Calculated properties

Compound & System & Theory & Remark & Result \\
\hline
CoCp(CO)2 adsorbed on hydroxylated wurtzite ZnO(0001), with 5.6 bridging OH per nm² & coverage 0.92 per nm², intact & r2SCAN+rVV10 & the slab has an unscreened polarization field; a bond of the surface opens & E$_{def}$,surf 3.46 eV; E(adsorbate in adsorbed geometry) − E(relaxed free adsorbate) 2.27 eV; interaction energy between the distorted adsorbate and distorted surface -7.61 eV; nonlocal correlation contribution to the adsorption energy (dispersion) -0.61 eV \\
Pt(MeCp)Me3 adsorbed on bare Si(100), with buckled dimers (p(2×2)) & coverage 0.85 per nm², intact & r2SCAN+rVV10 & partly dissociated, with a bond stretched by over 18%; at best metastable, as a reacted form is lower in r2SCAN+rVV10 & E$_{def}$,surf 0.49 eV; E(adsorbate in adsorbed geometry) − E(relaxed free adsorbate) 4.15 eV; interaction energy between the distorted adsorbate and distorted surface -7.52 eV; nonlocal correlation contribution to the adsorption energy (dispersion) -0.61 eV \\
BF$_3$ adsorbed on the clean GaN(10$\bar{1}$0) surface & coverage 1.01 per nm², intact & r2SCAN+rVV10 & partly dissociated, with a bond stretched by over 18% & E$_{def}$,surf 0.39 eV; E(adsorbate in adsorbed geometry) − E(relaxed free adsorbate) 2.61 eV; interaction energy between the distorted adsorbate and distorted surface -5.14 eV; nonlocal correlation contribution to the adsorption energy (dispersion) -0.23 eV; ΔE$_{ZPE}$ on adsorption 0.02 eV; highest normal-mode wavenumber of the adsorbate in the harmonic approximation 1228 cm⁻¹ \\